First-principles data

crystal, system, method, remark, result
low-density a-InGaZnO4 (ρ = 5.24 g/cm³), "O atom (bonded to 2 In and 1 Zn; 3.96 Å from the defect) at interstitial H (charge +1; as a hydroxyl; nearest metals Zn at 2.4 Å, Zn at 2.4 Å, Zn at 2.7 Å, In at 2.8 Å and Ga at 2.9 Å)", LAK on r2SCAN geometries, such values missed their lab check; a learned potential made the glass; includes a lasting rearrangement of the glass, ¹⁷O quadrupole coupling constant (C_Q) 3.23 MHz
amorphous GaZnO_x (Ga/Zn = 5/1), "O atom (bonded to 2 Ga and 1 Zn; 3.14 Å from the defect) at interstitial H (charge -1; as a hydroxyl; nearest metals Ga at 2.4 Å, Ga at 2.5 Å, Zn at 2.8 Å, Ga at 2.9 Å and Ga at 3.0 Å)", DFT (r2SCAN), such values missed their lab check; a learned potential made the glass; metals trap two of the electrons; includes a lasting rearrangement of the glass, ¹⁷O quadrupole coupling constant (C_Q) 5.44 MHz; asymmetry parameter η of the electric field gradient tensor 0.49
amorphous In-Ga oxide (In:Ga = 1:5), "O atom (bonded to 1 In and 2 Ga; 3.06 Å from the defect) at an O vacancy (charge 0; the missing O was bonded to 3 Ga; nearest metals Ga at 1.4 Å, Ga at 1.8 Å, Ga at 2.2 Å, Ga at 3.4 Å and Ga at 3.4 Å)", DFT (r2SCAN), such values missed their lab check; a learned potential made the glass, ¹⁷O quadrupole coupling constant (C_Q) 5.09 MHz; asymmetry parameter η of the electric field gradient tensor 0.18
amorphous GaZnO_x (Ga/Zn = 1/2), "O atom (bonded to 1 Ga and 3 Zn; 3.45 Å from the defect) at interstitial H (charge -1; as H on metal; nearest metals Zn at 1.6 Å, Zn at 1.6 Å, Ga at 3.0 Å, Zn at 3.5 Å and Zn at 3.6 Å)", HSE06 on r2SCAN geometries, such values missed their lab check; a learned potential made the glass; usually not the lowest form at this charge; includes a lasting rearrangement of the glass, ¹⁷O quadrupole coupling constant (C_Q) -2.67 MHz
amorphous In-Ga-Zn oxide (In:Ga:Zn = 3:2:1), "O atom (bonded to 2 In and 1 Ga; 3.44 Å from the defect) at an O vacancy (charge +2; the missing O was bonded to 1 In, 1 Ga and 1 Zn; nearest metals Ga at 2.2 Å, In at 2.5 Å, Zn at 2.6 Å, In at 3.1 Å and Ga at 3.5 Å)", DFT (r2SCAN), such values missed their lab check; a learned potential made the glass, ¹⁷O quadrupole coupling constant (C_Q) 4.91 MHz; asymmetry parameter η of the electric field gradient tensor 0.21
amorphous InZnO_x (In/Zn = 1/5), "O atom (bonded to 1 In and 3 Zn; 3.67 Å from the defect) at an O vacancy (charge +2; the missing O was bonded to 4 Zn; nearest metals Zn at 1.9 Å, Zn at 1.9 Å, Zn at 2.1 Å, Zn at 2.3 Å and Zn at 3.4 Å)", LAK on r2SCAN geometries, such values missed their lab check; a learned potential made the glass; includes a lasting rearrangement of the glass, ¹⁷O quadrupole coupling constant (C_Q) -2.39 MHz
amorphous Ga-Zn oxide (Ga:Zn = 1:5), "O atom (bonded to 1 Ga and 2 Zn; 3.06 Å from the defect) at an O vacancy with one H 2.4 Å away (charge -1; as H on metal; the missing O was bonded to 4 Zn; the metals nearest to the vacant site are Zn at 1.6 Å, Zn at 1.6 Å, Zn at 1.8 Å, Zn at 2.3 Å and Zn at 3.2 Å)", DFT (r2SCAN), "such values missed their lab check; a learned potential made the glass; the structure isn't a minimum in HSE06; it may ionize in a larger cell; metals trap two of the electrons, and in HSE06 such forms are almost never as stable as charge +1", ¹⁷O quadrupole coupling constant (C_Q) 4.73 MHz; asymmetry parameter η of the electric field gradient tensor 0.22
amorphous InZnO_x (In/Zn = 2/1), "O atom (neighbours In at 2.10 Å (which has 5 O), In at 2.11 Å (3 O), In at 2.29 Å (6 O); 2.41 Å from the defect) at an O vacancy (charge 0; the missing O was bonded to 4 In; nearest metals In at 1.7 Å, In at 2.4 Å, In at 2.5 Å, In at 2.8 Å and Zn at 3.7 Å)", HSE06 on r2SCAN geometries, such values missed their lab check; a learned potential made the glass; includes a lasting rearrangement of the glass, ¹⁷O quadrupole coupling constant (C_Q) 5.40 MHz; asymmetry parameter η of the electric field gradient tensor 0.78
amorphous In-Ga oxide (In:Ga = 1:1), "O atom (bonded to 2 In and 1 Ga; 3.18 Å from the defect) at interstitial H (charge -1; as H on metal; nearest metals In at 1.7 Å, Ga at 2.7 Å, In at 2.8 Å, Ga at 2.8 Å and Ga at 3.4 Å)", HSE06 on r2SCAN geometries, such values missed their lab check; a learned potential made the glass; usually not the lowest form at this charge, ¹⁷O quadrupole coupling constant (C_Q) 6.08 MHz
amorphous indium gallium zinc oxide with an atomic ratio of In:Ga:Zn = 2:3:1, "O atom (bonded to 2 In and 2 Ga; 3.84 Å from the defect) at interstitial H (charge -1; as a hydroxyl; nearest metals In at 2.6 Å, Ga at 2.8 Å, In at 2.9 Å, Ga at 3.0 Å and In at 3.1 Å)", LAK on r2SCAN geometries, "such values missed their lab check; a learned potential made the glass; metals trap two of the electrons, and in HSE06 such forms are almost never as stable as charge +1; includes a lasting rearrangement of the glass", ¹⁷O quadrupole coupling constant (C_Q) 2.99 MHz
amorphous In-Ga-Zn oxide (In:Ga:Zn = 2:1:3), "O atom (bonded to 2 In, 1 Ga and 1 Zn; 2.85 Å from the defect) at an O vacancy (charge +2; the missing O was bonded to 2 In and 2 Zn; nearest metals In at 2.4 Å, In at 2.4 Å, Zn at 2.6 Å, Zn at 3.4 Å and Zn at 3.5 Å)", LAK on r2SCAN geometries, such values missed their lab check; a learned potential made the glass, ¹⁷O quadrupole coupling constant (C_Q) 1.85 MHz
amorphous Ga2O3 (a-Ga2O3), "O atom (bonded to 3 Ga; 3.15 Å from the defect) at an O vacancy holding one H (charge +1; as H on metal; the missing O was bonded to 3 Ga; nearest metals Ga at 1.9 Å, Ga at 2.2 Å, Ga at 2.2 Å, Ga at 3.2 Å and Ga at 3.4 Å)", HSE06 on r2SCAN geometries, such values missed their lab check; a learned potential made the glass, ¹⁷O quadrupole coupling constant (C_Q) 6.11 MHz
amorphous InZnO_x (In/Zn = 5/1), "O atom (bonded to 2 In and 2 Zn; 3.22 Å from the defect) at interstitial H (charge +1; as a hydroxyl; nearest metals Zn at 2.4 Å, In at 2.6 Å, Zn at 2.7 Å, In at 2.7 Å and In at 2.8 Å)", DFT (r2SCAN), such values missed their lab check; a learned potential made the glass, ¹⁷O quadrupole coupling constant (C_Q) 2.92 MHz; asymmetry parameter η of the electric field gradient tensor 0.15
amorphous Ga-Zn oxide (Ga:Zn = 2:1), "O atom (bonded to 2 Ga and 1 Zn; 3.45 Å from the defect) at interstitial H (charge +1; as a hydroxyl; nearest metals Ga at 2.3 Å, Ga at 2.4 Å, Ga at 2.6 Å, Zn at 2.6 Å and Zn at 3.0 Å)", DFT (r2SCAN), "such values missed their lab check; a learned potential made the glass; the sign means little, as η is near 1", ¹⁷O quadrupole coupling constant (C_Q) 4.99 MHz; asymmetry parameter η of the electric field gradient tensor 0.92
amorphous indium gallium zinc oxide with an atomic ratio of In:Ga:Zn = 1:4:1, "O atom (bonded to 1 In, 1 Ga and 1 Zn; 2.81 Å from the defect) at an O vacancy holding two H (charge +2; as one H on metal and a hydroxyl; the missing O was bonded to 3 Ga and 1 Zn; nearest metals Ga at 1.8 Å, Ga at 2.0 Å, Ga at 2.4 Å, Zn at 2.7 Å and Ga at 3.5 Å)", HSE06 on r2SCAN geometries, such values missed their lab check; a learned potential made the glass, ¹⁷O quadrupole coupling constant (C_Q) 5.38 MHz
amorphous indium gallium zinc oxide with an atomic ratio of In:Ga:Zn = 1:2:1, "O atom (bonded to 1 In and 2 Ga; to 2 In and 2 Ga without the defect; 3.38 Å from the defect) at an O vacancy holding one H (charge +1; as H on metal; the missing O was bonded to 1 In and 2 Ga; nearest metals Ga at 1.8 Å, Ga at 2.2 Å, In at 3.3 Å, In at 3.4 Å and Ga at 3.5 Å)", LAK on r2SCAN geometries, such values missed their lab check; a learned potential made the glass, ¹⁷O quadrupole coupling constant (C_Q) 4.46 MHz
amorphous In-Zn oxide (In:Zn = 1:3), "O atom (bonded to 4 Zn; 3.65 Å from the defect) at an O vacancy holding one H (charge +1; as H on metal; the missing O was bonded to 1 In and 3 Zn; nearest metals In at 1.8 Å, Zn at 2.1 Å, Zn at 2.2 Å, Zn at 2.2 Å and In at 3.3 Å)", LAK on r2SCAN geometries, such values missed their lab check; a learned potential made the glass, ¹⁷O quadrupole coupling constant (C_Q) 1.52 MHz
amorphous InZnO_x (In/Zn = 1/2), "O atom (bonded to 1 In and 3 Zn; 3.42 Å from the defect) at interstitial H (charge -1; as a hydroxyl; nearest metals Zn at 2.2 Å, Zn at 2.4 Å, Zn at 2.5 Å, Zn at 2.5 Å and Zn at 2.6 Å)", LAK on r2SCAN geometries, "such values missed their lab check; a learned potential made the glass; it may ionize in a larger cell; metals trap two of the electrons, and in HSE06 such forms are almost never as stable as charge +1; includes a lasting rearrangement of the glass", ¹⁷O quadrupole coupling constant (C_Q) -2.13 MHz
amorphous In-Ga oxide (In:Ga = 2:1), "O atom (bonded to 2 In and 1 Ga; 2.83 Å from the defect) at an O vacancy holding one H (charge -1; as H on metal; the missing O was bonded to 2 In and 2 Ga; nearest metals In at 1.6 Å, In at 2.0 Å, Ga at 2.2 Å, Ga at 3.0 Å and Ga at 3.3 Å)", HSE06 on r2SCAN geometries, "such values missed their lab check; a learned potential made the glass; it may ionize in a larger cell; metals trap two of the electrons, and in HSE06 such forms are almost never as stable as charge +1; includes a lasting rearrangement of the glass", ¹⁷O quadrupole coupling constant (C_Q) 4.84 MHz
amorphous GaZnO_x (Ga/Zn = 1/1), "O atom (bonded to 1 Ga and 2 Zn; to 1 Ga and 3 Zn without the defect; 3.89 Å from the defect) at interstitial H (charge +1; as a hydroxyl; nearest metals Zn at 2.4 Å, Zn at 2.4 Å, Zn at 2.4 Å, Zn at 2.7 Å and Ga at 2.7 Å)", HSE06 on r2SCAN geometries, such values missed their lab check; a learned potential made the glass, ¹⁷O quadrupole coupling constant (C_Q) -4.13 MHz
amorphous indium gallium zinc oxide with an atomic ratio of In:Ga:Zn = 1:3:6, "O atom (bonded to 1 In, 1 Ga and 2 Zn; 2.89 Å from the defect) at interstitial H (charge -1; as a hydroxyl; nearest metals Zn at 2.6 Å, Zn at 2.6 Å, Zn at 2.6 Å, Ga at 2.6 Å and Zn at 2.8 Å)", DFT (r2SCAN), "such values missed their lab check; a learned potential made the glass; it may ionize in a larger cell; metals trap two of the electrons, and in HSE06 such forms are almost never as stable as charge +1; includes a lasting rearrangement of the glass", ¹⁷O quadrupole coupling constant (C_Q) 2.21 MHz; asymmetry parameter η of the electric field gradient tensor 0.06
amorphous indium gallium zinc oxide with an atomic ratio of In:Ga:Zn = 3:1:2, "O atom (bonded to 2 In and 2 Zn; 3.32 Å from the defect) at an O vacancy (charge 0; the missing O was bonded to 3 In; nearest metals In at 1.9 Å, In at 1.9 Å, In at 2.3 Å, Zn at 3.5 Å and Zn at 3.5 Å)", HSE06 on r2SCAN geometries, such values missed their lab check; a learned potential made the glass, ¹⁷O quadrupole coupling constant (C_Q) 2.74 MHz
amorphous InGaO_x (In/Ga = 1/2), "O atom (bonded to 2 In and 1 Ga; 3.81 Å from the defect) at interstitial H (charge -1; as a hydroxyl; nearest metals Ga at 2.5 Å, In at 2.7 Å, Ga at 2.8 Å, Ga at 3.0 Å and In at 3.1 Å)", HSE06 on r2SCAN geometries, "such values missed their lab check; a learned potential made the glass; metals trap two of the electrons, and in HSE06 such forms are almost never as stable as charge +1", ¹⁷O quadrupole coupling constant (C_Q) 5.53 MHz
amorphous InGaO_x (In/Ga = 3/1), "O atom (bonded to 3 In at 2.09 to 2.12 Å), no defects, quench #7", DFT (r2SCAN), such values missed their lab check; a learned potential made the glass, ¹⁷O quadrupole coupling constant (C_Q) 3.22 MHz; asymmetry parameter η of the electric field gradient tensor 0.46
amorphous indium gallium zinc oxide with an atomic ratio of In:Ga:Zn = 5:1:6, "O atom (bonded to 2 In and 1 Ga; 3.83 Å from the defect) at an O vacancy holding one H (charge -1; as H on metal; the missing O was bonded to 2 In and 2 Zn; nearest metals Zn at 2.0 Å, In at 2.0 Å, Zn at 2.2 Å, In at 2.4 Å and Zn at 3.1 Å)", DFT (r2SCAN), "such values missed their lab check; a learned potential made the glass; it may ionize in a larger cell; metals trap two of the electrons, and in HSE06 such forms are almost never as stable as charge +1", ¹⁷O quadrupole coupling constant (C_Q) 4.64 MHz; asymmetry parameter η of the electric field gradient tensor 0.46